Simulation summary

| crystal | space group | system | functional | cleavage energy E$_{cl}$ [J/m^2] |
|---|---|---|---|---|
| ScNbSe2Te2 | Pmn21 | sheet, 2 layers | PBE+D3(BJ) | 0.5 |
| BiSb$_3$Te$_6$ | Cm, No. 8 | atomically thin sheet, thickness of 2 layers | PBE+D3(BJ) | 0.6 |
| Sn$_3$SSe$_5$ | R3, No. 146 | atomically thin sheet, 1L | PET-OMat-S+D3(BJ) (machine-learned potential) | 0.4 |
| TiSnS2Se2 | C2/m | sheet, 2 layers | PBE+D3(BJ) | 0.4 |